Task: estimate the DFT-PBE result for Pb3HgS2Se2 [#8].
Answer: formation enthalpy -0.4 eV per atom

Task: estimate the SevenNet-l3i5 (machine-learned potential) result for palladium(II) selenide (PdSe) [#216].
Answer: formation enthalpy -0.3 eV per atom

Q: What does DFT-PBE give for AuCd [#187] (remark: doubtful: it includes the strain energy of another functional's geometry)?
A: The formation enthalpy is -0.1 eV per atom.
In experiments on AuCd (phase not stated), the formation enthalpy is -9.28 kcal/mol, or -0.201 eV/atom (298.15 K).

Task: estimate the PET-OMat-S (machine-learned potential) result for HfZrAu2Al2 [#189].
Answer: formation enthalpy -0.6 eV per atom

Task: estimate the DFT-r2SCAN result for ZnSnO2 [#74] (remark: doubtful: it includes the strain energy of another functional's geometry).
Answer: formation enthalpy -1.3 eV per atom

Task: estimate the DFT (LDA) result for Ti2MoW3Al10 [#99].
Answer: formation enthalpy -0.2 eV per atom

Q: What does DFT-PBE give for CuIn2AsS2 [I-4m2]?
A: The formation enthalpy is -0.4 eV per atom.

Q: What does PET-OMAD-S (machine-learned potential) give for Hf4Si3Ge [P2/m]?
A: The formation enthalpy is -0.5 eV per atom.